Calculated properties

Crystal & Symmetry & Case & Method & Remark & Formation energy from the elements [eV atom⁻¹] \\
\hline
Ti2SiSbTe2 & P-4m2, No. 115 & - & r²SCAN+rVV10 & - & -0.53 \\
MoW3S7Te & P3m1, No. 156 & - & vdW-DF-C09 & doubtful: it includes the strain energy of another functional's geometry & -1.01 \\
BaGaBO4 & Pnma, No. 62 & - & MACE-MPA-0 (machine-learned potential) & - & -2.55 \\
WTi2Mo2C5 & R3m, No. 160 & - & GAM & doubtful: it includes the strain energy of another functional's geometry & 0.27 \\
RhAl5Ir3 & Imm2, No. 44 & - & MACE-MPA-0 (machine-learned potential) & - & -0.75 \\
SnMo3Se2Te6 & P3m1 & - & HSE & doubtful: it includes the strain energy of another functional's geometry & -0.26 \\
Cs3NaNb4O12 & Im-3m, No. 229 & - & AM05 & doubtful: it includes the strain energy of another functional's geometry & -2.28 \\
BaAu2HfTe4 & I222 & - & r²SCAN & - & -0.83 \\
MgZr3C2 & P6_3/mmc, No. 194 & - & rSCAN & doubtful: it includes the strain energy of another functional's geometry & -0.77 \\
Cd2Zn6SeSTe6 & Cm & - & SevenNet-l3i5 (machine-learned potential) & - & -0.53 \\
NbRuNiSi3 & R3m, No. 160 & - & PET-OMat-S (machine-learned potential) & - & -0.35 \\
Hf2TiSnTe6S2 & P2/m, No. 10 & - & TM & doubtful: it includes the strain energy of another functional's geometry & -0.80 \\
CoCu7 & P-6m2, No. 187 & - & r²SCAN & - & 0.10 \\
Mg4BC & P-3m1, No. 164 & P-3m1 site ordering, fraction of unlike pairs = 100% & GGA-PBEsol & - & 0.07 \\
LiAgC2N2 & R-3m, No. 166 & - & GGA-PBEsol & - & 0.07 \\
RbCuC2 & P42/mmc & - & r²SCAN+rVV10 & - & 0.23 \\